Q: What does r²SCAN+rVV10 give for C6H16Cl2N2O3 in P21?
A: The electron effective mass at 9° from the c axis is 15 m0, the electron effective mass along b is 17 m0 and the effective mass of electrons at an angle of 9° to the normal of the (100) plane is 33 m0.

Task: estimate the r²SCAN+rVV10 result for C16H18O2 in Fdd2.
Answer: electron effective mass along b 3.6 m0, electron effective mass along the a axis 5.4 m0 and electron mass parallel to the c-axis 12 m0